crystal & symmetry & method & result \\
\hline
Gd1 O3 V1 & Pc, No. 7 & r2SCAN+U & elastic constant (C46) -0.7 GPa \\
Mn1 N3 Sr2 & P-1, No. 2 & r2SCAN & elastic constant (C45) -1.0 GPa; elastic constant (C46) -0.3 GPa; elastic constant (C56) -7.5 GPa \\
Au1 La1 Se3 Sr1 & Cmcm, No. 63 & r2SCAN+rVV10 & bulk over shear modulus 3.47; longitudinal sound speed 3.18 km/s; transverse sound speed 1.45 km/s; mean sound speed 1.64 km/s; Debye temperature 163 K; minimum lattice thermal conductivity 0.38 W/(m K) \\
Ag4 Au1 Te5 & I4/m, No. 87 & r2SCAN+rVV10 & elastic constant (C16) 16.9 GPa \\